First-principles data

DD-PBE0 predicts that a neutral F vacancy in KGeF2Cl (space group P21/m) (40-atom cell) (remark: doubtful) has a calculated widest gap near the Fermi level of 3.319 eV.